First-principles data

When MnMo2O4 (Ima2) is calculated with r2SCAN, the largest local moment is 3.93 μB and the μ_0M_s is 0.00 T. When BiF3Lu2O3 (Imm2) is calculated with HSE06, the calculated band gap is 5.06 eV. When Th2Ni17-type Co17Lu2 is calculated with r2SCAN, the mean atomic volume is 12.3 Å³ per atom. When FeNaPd2 (Fm-3m) is calculated with r2SCAN, the net magnetic moment μ is 0.96 μB per atom. When Ge2LaPt3 (P6/mmm) is calculated with r2SCAN, the net magnetic moment μ is 0.00 μB per atom. We ran r²SCAN+U on ilmenite-type MnO3V (P-1) and found that its ρ is 4.81 g/cm^3. We ran r2SCAN on Si(BO3)Cl (P-1) and found that its mean atomic volume is 17.4 Å³ per atom. We ran PBE on Li2BaMgAs2 (C2/m) (no spin) and found that its ρ is 3.87 g/cm^3 and its E_coh per atom is 2.96 eV/atom. We ran r²SCAN+rVV10 on AlAs2Na3 (Ibam) and found that its enthalpy of formation is -0.65 eV/atom. When K2MnO6Po (Fm-3m) is calculated with PBE+U, the net magnetic moment μ is 0.00 μB per atom. When Na3Mn2Sb3O12 (P1) is calculated with r²SCAN+U (remark: the magnetic order is undecided), the largest local moment is 4.23 μB, the μ_0M_s is 0.10 T and the FM stabilisation energy against the most favourable competing order is -1 meV per magnetic atom. We ran PBE on Cs2NaCrBr6 (Fm-3m) and found that its largest local moment is 2.80 μB, its μ_0M_s is 0.00 T and its FM stabilisation energy against the most favourable competing order is -2 meV per magnetic atom. We ran r2SCAN on Ga2LaPdZn4 (P4/mmm) and found that its net magnetic moment μ is 0.00 μB per atom. When BO3Tm (Ama2) is calculated with HSE06 (remark: 4f levels left out), the calculated band gap is 6.42 eV. When I2O6Zn (P21) is calculated with r²SCAN+rVV10, the mean atomic volume is 14.2 Å³ per atom. When As4Be3K2Si (Cm) is calculated with r²SCAN+rVV10, the enthalpy of formation is -0.44 eV/atom. We ran r2SCAN on B4BeN4O (R3m) and found that its enthalpy of formation is -1.58 eV/atom. We ran r2SCAN on BeN2Ta (P63mc) and found that its largest local moment is 0.22 μB, its μ_0M_s is 0.23 T, its magnitude of the spin polarization at the Fermi level is 83 % and its FM stabilisation energy against the most favourable competing order is 0.4 meV per magnetic atom. When CdCuLa4Mg2 (P4/mmm) is calculated with r2SCAN, the ρ is 5.53 g/cm^3, the energy relative to competing phases is 24 meV/atom, the E_coh per atom is 3.19 eV/atom and the DOS at EF is 0.92 per eV per atom. We ran r²SCAN+rVV10 on NaPb2RbSe3 (P1) and found that its mean atomic volume is 31.3 Å³ per atom. We ran r2SCAN on SrPt2Zn2 (I4/mmm) (no spin) and found that its ρ is 10.25 g/cm^3, its E_coh per atom is 3.97 eV/atom and its DOS at EF is 0.32 per eV per atom. We ran r²SCAN+rVV10 on Rb2La2ZnS5 (P3m1) and found that its mean atomic volume is 28.1 Å³ per atom. We ran r2SCAN on N2SrZn2 (P-3m1) and found that its r2SCAN high-frequency relative permittivity is 7.13. When Rb3CuC4 (I-4m2) is calculated with r2SCAN, the r2SCAN high-frequency relative permittivity is 2.82.